crystal & space group & case & method & remark & result \\
\hline
CsHf6Te2 & Cmce & - & r2SCAN+rVV10 & the magnetic order is undecided & maximum local magnetic moment 0.06 μ_B; magnetization 0.02 T; magnitude of the spin polarization at the Fermi level 11 %; FM stabilisation energy against the most favourable competing order 0.4 meV per magnetic atom \\
KMo3Se3 & P6_3/m & (12-30) face & r2SCAN+rVV10 & - & E_vac − EF 3.73 eV \\
ZrGe & Cmcm & (010) face & RPBE & - & ΔE_ads of undissociated H2O at the RPBE level -0.39 eV \\
K3GaSiO5 & Pna2_1 & - & HSE06 & - & calculated Eg^dir 5.09 eV; calculated Eg^SOC 5.09 eV \\